Computed values

Compound, Symmetry, System, Method, Remark, Result
AuInTe₃Zr, #11, -, SevenNet-l3i5 (machine-learned potential), doubtful: it relaxed to a cell whose proportions differ from the given one's by over 8%, G_VRH 11.25 GPa; E_VRH 29.00 GPa; polycrystalline Poisson's ratio ν (Hill average) 0.289; longitudinal sound velocity vl (polycrystalline) 2.263 km s⁻¹; transverse elastic wave velocity in the polycrystal 1.232 km s⁻¹; elastic Debye temperature θD 132.7 K
CaPd₂Sc₂, #127, "(100) surface plane, 7.8 Å slab", r2SCAN, -, surface energy 1.14 J/m2